Crystal & Space group & Theory & Remark & Result \\
\hline
C5H9LiO2 & P21/c & r²SCAN+rVV10 & - & stiffness coefficient c$_{44}$ 7.7 GPa; stiffness coefficient c$_{55}$ 5.7 GPa; stiffness coefficient c$_{66}$ 7.0 GPa; stiffness coefficient c$_{15}$ -4.0 GPa; stiffness coefficient c$_{25}$ -0.4 GPa; stiffness coefficient c$_{35}$ 0.0 GPa \\
YSc2Rh & Pnma & DFT-r2SCAN & - & stiffness coefficient c$_{11}$ 106 GPa; stiffness coefficient c$_{12}$ 61.7 GPa; stiffness coefficient c$_{13}$ 59.5 GPa; stiffness coefficient c$_{22}$ 83.2 GPa; stiffness coefficient c$_{23}$ 52.2 GPa; stiffness coefficient c$_{33}$ 105 GPa \\
orthorhombic Cu$_{3}$GeO$_{4}$ & Pmn2$_{1}$ & DFT-r2SCAN & - & stiffness coefficient c$_{11}$ 256 GPa; stiffness coefficient c$_{12}$ 111 GPa; stiffness coefficient c$_{13}$ 53.5 GPa; stiffness coefficient c$_{22}$ 203 GPa; stiffness coefficient c$_{23}$ 53.1 GPa; stiffness coefficient c$_{33}$ 98.2 GPa \\
monoclinic Al$_{7}$Ga$_{2}$V$_{2}$ & C2/m & DFT-r2SCAN & - & stiffness coefficient c$_{11}$ 160 GPa; stiffness coefficient c$_{12}$ 66.3 GPa; stiffness coefficient c$_{13}$ 68.0 GPa; stiffness coefficient c$_{22}$ 192 GPa; stiffness coefficient c$_{23}$ 57.0 GPa; stiffness coefficient c$_{33}$ 204 GPa \\
trigonal CsSbP$_{2}$O$_{8}$ & P-3 & DFT-r2SCAN & - & stiffness coefficient c$_{11}$ 97.9 GPa; stiffness coefficient c$_{12}$ 6.0 GPa; stiffness coefficient c$_{13}$ 17.7 GPa; stiffness coefficient c$_{33}$ 39.3 GPa; stiffness coefficient c$_{44}$ 23.0 GPa; stiffness coefficient c$_{14}$ -1.5 GPa \\
monoclinic InZn$_{2}$Ag$_{8}$ & C2/m & DFT-r2SCAN & - & stiffness coefficient c$_{44}$ 47.2 GPa; stiffness coefficient c$_{55}$ 15.4 GPa; stiffness coefficient c$_{66}$ 49.1 GPa; stiffness coefficient c$_{15}$ -10.2 GPa; stiffness coefficient c$_{25}$ 1.1 GPa; stiffness coefficient c$_{35}$ 7.7 GPa \\
NiCu2Sn4 & C2/m & DFT-r2SCAN & - & stiffness coefficient c$_{44}$ 50.1 GPa; stiffness coefficient c$_{55}$ 32.2 GPa; stiffness coefficient c$_{66}$ 44.7 GPa; stiffness coefficient c$_{15}$ -17.2 GPa; stiffness coefficient c$_{25}$ 4.4 GPa; stiffness coefficient c$_{35}$ -7.9 GPa \\
orthorhombic Zn$_{3}$AuSc$_{2}$ & Pmm2 & DFT-r2SCAN & - & stiffness coefficient c$_{11}$ 129 GPa; stiffness coefficient c$_{12}$ 51.9 GPa; stiffness coefficient c$_{13}$ 47.3 GPa; stiffness coefficient c$_{22}$ 193 GPa; stiffness coefficient c$_{23}$ 77.5 GPa; stiffness coefficient c$_{33}$ 207 GPa \\
trigonal Cu$_{3}$FrS$_{2}$ & P-3m1 & r²SCAN+rVV10 & - & stiffness coefficient c$_{11}$ 39.6 GPa; stiffness coefficient c$_{12}$ 12.6 GPa; stiffness coefficient c$_{13}$ 17.8 GPa; stiffness coefficient c$_{33}$ 21.7 GPa; stiffness coefficient c$_{44}$ 18.8 GPa; stiffness coefficient c$_{14}$ -12.7 GPa \\
tetragonal Au$_{3}$Pd$_{2}$ & P4/mmm & DFT-r2SCAN & elastically unstable & stiffness coefficient c$_{11}$ 161 GPa; stiffness coefficient c$_{12}$ 166 GPa; stiffness coefficient c$_{13}$ 158 GPa; stiffness coefficient c$_{33}$ 173 GPa; stiffness coefficient c$_{44}$ 80.1 GPa; stiffness coefficient c$_{66}$ 94.9 GPa \\
rhombohedral InNi$_{5}$Ca & R-3m & DFT-r2SCAN & - & stiffness coefficient c$_{11}$ 200 GPa; stiffness coefficient c$_{12}$ 104 GPa; stiffness coefficient c$_{13}$ 76.1 GPa; stiffness coefficient c$_{33}$ 238 GPa; stiffness coefficient c$_{44}$ 53.5 GPa; stiffness coefficient c$_{14}$ -5.0 GPa \\
monoclinic LiClO$_{4}$·H$_{2}$O & C2/c & DFT-r2SCAN & - & stiffness coefficient c$_{46}$ 0.1 GPa \\